Calculated properties

* rubidium copper trifluoride (space group I4/mcm, No. 140): r2SCAN meta-GGA volume 14 Å³ per atom